Computed values

formula	symmetry	case	functional	remark	enthalpy difference with respect to the P41212 structure [meV/atom]
stishovite (SiO2)	P42/mnm	at 4 GPa	PBE	doubtful: it includes the strain energy of another functional's geometry	23.22